Computed values

pristine NiSi(010) in the Pnma setting with b as the smallest lattice parameter, surface Ni atom (bonded to 4 Si, and to Cl of the adsorbate; 0.2 Å above the adsorbate-free surface's top heavy atom) beside reacted SiMeCl3 (split into CH3Cl2Si (on Ni and Si) and Cl (on Si)), at a coverage of 0.89/nm²; RPBE ΔSCF on r²SCAN+rVV10 geometries (remark: its lab check passed, but had no case like this; the thin slab distorts; the surface is metastable, as it has a lower form; other products may be lower); XPS chemical shift of Ni 2p3/2 from the substrate component -0.87 eV
gaseous tetrakis(trifluorophosphine)nickel (Ni(PF3)4), Ni atom (bonded to 4 P), isolated molecule; RPBE ΔSCF on r²SCAN+rVV10 geometries (remark: its lab check passed, but lacked some of these elements; less sure for a transition metal in a compound); ΔEB(Ni 2p3/2) relative to Ni bound to 4 C in Ni(CO)4(g) 0.09 eV